crystal	symmetry	case	method	d(Zn–S) of the most stretched bond at tensile strain ε = 27.5% [angstrom]	d(Zn–S) of the most stretched bond at tensile strain ε = 30% [angstrom]	d(Zn–S) of the most stretched bond at tensile strain ε = 32.5% [angstrom]
zinc(II) sulfide (ZnS)	#186	hexagonal wurtzite, tensile loading parallel to [2-1-10], cell otherwise free to deform	DFT-r2SCAN	2.612	2.646	2.680